When the (30-31) BaPt$_3$Zn$_2$ surface in P6/mmm, No. 191 is calculated with r2SCAN meta-GGA, the work function Φ is 3.6 eV.
When the (10-1) Mo$_3$O$_6$F$_2$ surface in P2/m, No. 10 is calculated with r2SCAN meta-GGA, the work function Φ is 5.2 eV.
We ran r2SCAN meta-GGA on the (001) surface of NdNiGe2 in Cmcm (no spin) and found that its work function Φ is 4.0 eV.
When the (100) surface of AgCd3 in Pmmn is calculated with r2SCAN meta-GGA, the work function Φ is 3.9 eV.
When the (011) TaNiIr surface in Pnma, No. 62 (ISPIN = 1) is calculated with r2SCAN meta-GGA, the work function Φ is 4.9 eV.
We ran r2SCAN meta-GGA on the (100) V$_4$N$_3$ surface in I4/mmm, No. 139 and found that its work function Φ is 3.4 eV.
When the (001) surface of Mg3Ir2 in I4/mmm is calculated with DFT (PBEsol), the work function Φ is 3.1 eV.
When the (110) rutile-type RuO$_2$ surface is calculated with r2SCAN meta-GGA, the work function Φ is 5.7 eV. In the lab, RuO2 (P42/mnm) shows a work function of 4.9 eV.